DFT results

Task: estimate the r2SCAN meta-GGA result for Ag2MnGeTe4 (I-42m).
Answer: volume 31 Å³ per atom

Q: What does r2SCAN meta-GGA give for a (213̄0)-oriented hexagonal Hf₅NiSn₃ surface (P6₃/mcm) (spin polarisation off)?
A: The surface energy is 1.6 J/m².

Task: estimate the r2SCAN meta-GGA result for hexagonal Ti₆Ga₂P (P6̄2m).
Answer: volume 16 Å³ per atom

Q: What does r2SCAN+rVV10 give for hexagonal La₂NiSb₂ (P6₃/mmc)?
A: The shear modulus is 35 GPa and the Young's modulus is 91 GPa.

Q: What does r2SCAN meta-GGA give for orthorhombic AgIn₂I₃ (Pnma)?
A: The volume is 38 Å³ per atom.

Q: What does r2SCAN meta-GGA give for orthorhombic Nd₂ZnSi₃ (Imm2)?
A: The volume is 21 Å³ per atom.

Q: What does G0W0 from r2SCAN give for tetragonal ordered ZnTe₀.₂₅Se₀.₅S₀.₂₅ (I4̄2m)?
A: The theoretical band gap by G0W0 is 2.73 eV.

Task: estimate the r2SCAN meta-GGA result for a (112̄2)-oriented hexagonal Zr₅Sn₃O surface (P6₃/mcm).
Answer: work function 3.8 eV

Q: What does derived from a search for surface states (r2SCAN+rVV10) give for tetragonal ordered Mg₀.₆Hg₀.₄Te (I4̄m2)?
A: The share of the crystal's semilocal gap that the face keeps is 100 %.

Q: What does r2SCAN meta-GGA give for cubic Ag₂₆HgF₂₇ (Fm3̄m)?
A: The formation energy is -1.1 eV per atom.

Q: What does the study of adsorption in HSE06+D4 (starting from r2SCAN+rVV10's structures) give for the (001) surface of La10Se19 (P42/n)?
A: The adsorption energy of O by HSE06+D4 is 1.07 eV, the adsorption energy of S by HSE06+D4 is 0.12 eV and the adsorption energy of O less that of S by HSE06+D4 is 0.946 eV.

Q: What does r2SCAN+rVV10 give for MnMo2Se4 (C2/m)?
A: The volume is 19 Å³ per atom.

Task: estimate the r2SCAN+rVV10 result for monoclinic ordered CdSnSb₁.₅As₀.₅ (C2).
Answer: volume 33 Å³ per atom

Q: What does r2SCAN meta-GGA give for C40 NbSi2 (P6222)?
A: The formation energy is -0.5 eV per atom.
Experimentally, NbSi2 (P6222) has a formation enthalpy of -138.2 kJ/mol.

Q: What does r2SCAN meta-GGA give for Mn6AlGe (P4/mmm)?
A: The energy of the cheapest swap of two unlike atoms is 0.24 eV.

Task: estimate the the study of adsorption in HSE06+D4 (starting from r2SCAN's structures) result for a (001)-oriented monoclinic InAsTe₃ surface (P2₁/m) (remark: at this coverage).
Answer: adsorption energy of H by HSE06+D4 0.81 eV